Simulation summary

compound, symmetry, system, functional, remark, result
ZrCd, "Cmcm, orthorhombic", -, PBEsol, -, ΔHf -0.09 eV atom⁻¹
Ca2Al6O11 (100) surface, "P42/mnm, tetragonal", -, r2SCAN, -, surface energy γ 1.97 J/m²
CaMnSi2O6 (110) surface, "C2/c, monoclinic", -, r²SCAN+U, -, IP 5.93 eV
HfIr, "Cmcm, orthorhombic", -, r2SCAN, -, density ρ 17.33 g/cm^3; energy relative to the most stable decomposition products 57 meV atom⁻¹; cohesive energy 7.74 eV atom⁻¹; electronic DOS g(EF) 0.51 per eV per atom
ZrNiGe, P-62m, -, HSE06, -, calculated bandgap 0.00 eV
InZrN2, "R-3m, rhombohedral", no spin, r2SCAN, -, mean atomic volume 15.4 Å³/atom
RbAg7Al7MoF32, P1, -, r2SCAN, -, shear modulus G 21 GPa; E 56 GPa
Ni3Be2, P4/mmm, -, r2SCAN, the magnetic order is undecided, maximum on-site magnetic moment 0.62 μ_B; magnetisation μ0M 0.00 T; magnitude of the spin polarization at the Fermi level 0.00 %; energy of the lowest non-ferromagnetic order relative to the ferromagnetic state -1 meV per magnetic atom
Zn10Sn3O13, "P-3m1, trigonal", -, r2SCAN, -, shear modulus G 26 GPa; E 69 GPa
BeGa2SiN4, "I-4, tetragonal", -, an optimally tuned hybrid (PBE-based), -, short-range HFX fraction αSR (tuned) 25.8 %; ⟨r²⟩ − ⟨r⟩² of the Wannier function used for tuning 1.37 Å²
CaNi9Al9, "R3m, rhombohedral", -, r2SCAN, -, density ρ 5.36 g/cm^3; energy relative to the most stable decomposition products 44 meV atom⁻¹; cohesive energy 4.61 eV atom⁻¹; electronic DOS g(EF) 0.44 per eV per atom
Zr2CoAl3, "P63/mmc, hexagonal", -, r2SCAN, -, maximum on-site magnetic moment 1.24 μ_B; magnetisation μ0M 0.30 T; magnitude of the spin polarization at the Fermi level 7 %; energy of the lowest non-ferromagnetic order relative to the ferromagnetic state 37 meV per magnetic atom
Cu2HfI6, P-1, -, r2SCAN, -, electronic contribution to the dielectric constant from r2SCAN 5.45
Nb5Tl2Te2, "P4/mmm, tetragonal", -, PBEsol, -, calculated bandgap 0.00 eV
Cs2NaGdHF5 (112) surface, "I4mm, tetragonal", -, r2SCAN, -, surface energy γ 0.36 J/m²
ZrAgIn (001) surface, "Pnma, orthorhombic", -, the study of adsorption in HSE06 (starting from r²SCAN's structures), -, HSE06-calculated hydrogen adsorption energy ΔE_H -0.23 eV; HSE06 adsorption energy of OH 0.01 eV; atomic hydrogen adsorption energy minus OH adsorption energy with the HSE06 hybrid functional -0.25 eV